At the CAM-B3LYP level, potassium strontium indium bromide (KSr2InBr6) (R3, #146) shows a calculated widest gap near the Fermi level of 7.174 eV and a calculated gap between filled and empty levels of 7.174 eV.